formula & space group & theory & average volume per atom [Å3/atom] \\
\hline
Ca$_{2}$LaPtGe$_{2}$ & Pnma, #62 & r2SCAN & 26 \\